First-principles data

Task: estimate the PET-OMat-S (machine-learned potential) result for orthorhombic HfBiZn [Pmmn, no. 59] (2 + 2 superlattice).
Answer: formation energy 0.02 eV per atom